r²SCAN gives HfMnAl5 [P4/mmm, #123] a 5d orbital population per Hf atom (occupied states) of 3.4, a band center ε_5d − E_F of occupied Hf states of -2.79 eV, a 3d orbital population per Mn atom (occupied states) of 6.1, a band center ε_3d − E_F of occupied Mn states of -1.97 eV, a 3p orbital population per Al atom (occupied states) of 2.1 and a band center ε_3p − E_F of occupied Al states of -3.68 eV.

r²SCAN predicts that TaMo3B2C2 [Amm2] has a bulk modulus B of 331 GPa.

r²SCAN gives VRhSb [F-43m, #216] a total magnetic moment per atom of 0.00 μB per atom.

r²SCAN gives CaGa4O7 [Pmn21] an effective mass of electrons of 0.38 m0.

r2SCAN+rVV10 predicts that CaSbSe2F [P4/nmm, #129] has a DOS at E_F of 0.010 per eV per atom.

r2SCAN+rVV10 gives Y2OI3 [C2/m, #12] a 4d orbital population per Y atom (occupied states) of 1.6, an occupied Y 4d band centre relative to the VBM of -3.86 eV, a 2p orbital population per O atom (occupied states) of 4.9, an occupied O 2p band centre relative to the VBM of -5.64 eV, a 5p orbital population per I atom (occupied states) of 5.3 and an occupied I 5p band centre relative to the VBM of -3.79 eV.

r²SCAN gives PdInBi [F-43m, #216] a band center ε_6s − E_F of occupied Bi states of -11.13 eV, a 6p orbital population per Bi atom (occupied states) of 3.1 and a band center ε_6p − E_F of occupied Bi states of -3.41 eV.

r²SCAN predicts that HfPd14Cu [P4/mmm, #123] has an average Bader volume of Hf of 11.8 Å³, an average Bader volume of Pd of 15.5 Å³ and an average Bader volume of Cu of 11.5 Å³.